formula  space group  theory  remark  mixing energy relative to Pb2HfZrO6 and Pb2HfSnO6 in the Pmm2 structure [meV atom⁻¹]
Pb4Hf2ZrSnO12  Amm2  PBE  doubtful: it includes the strain energy of another functional's geometry  -6.970